Computed values

crystal & symmetry & theory & result \\
\hline
InNHBr & Pmn21 & HSE06+D3 & atomic volume 16 Å3/atom \\
Sr5Bi2Te2 & R3 & r2SCAN+rVV10 & mass density 5.53 g/cc; energy relative to competing phases 58 meV per atom; cohesion energy 3.69 eV per atom \\